ωB97X-D3(BJ) run on gas-phase reaction WF6 + Si(OH)3(Si(OH)3) → W(Si(OH)3)F5 + SiF(OH)3, second reactant: a molecular model of an oxygen vacancy, which is an Si-Si bond; surface modeled: silica finished: length of the new tungsten–silicon bond in the first reaction product = 2.56 angstrom, Mayer bond order of the new W-Si bond in the first product = 0.85, q_Hirshfeld(W) in product 1 = 0.80 e, new Si–F bond length in the second product = 1.59 angstrom, Si-F Mayer BO (bond formed, product 2) = 1.14, Hirshfeld charge of the silicon atom in the second product = 0.59 e